First-principles data

- V2MnBr6 (space group C2/m): SOGGA (remark: not the ground state; doubtful: it includes the strain energy of another functional's geometry) E_form -0.87 eV atom⁻¹